First-principles data

When gaseous MoCl5(NHMe)⁻ (doublet, anion of: pentachloro(methylamido)molybdenum) is calculated with ωB97X-D3(BJ), the largest Cl-Mo-N angle is 170 degrees.
We ran ωB97X-D3(BJ) on gaseous MoCl3(NEtMe)⁺ (doublet, cation of: trichloro(ethylmethylamido)molybdenum) and found that its largest Cl-Mo-N angle is 112 degrees.
We ran ωB97X-D3(BJ) on gaseous MoCl3(NMe2) (name: trichloro(dimethylamido)molybdenum) and found that its largest Cl-Mo-N angle is 111 degrees.
We ran ωB97X-D3(BJ) on gaseous MoCl3(NCMe)⁻ (quintet, anion of: (acetonitrile)trichloromolybdenum) and found that its largest Cl-Mo-N angle is 180 degrees.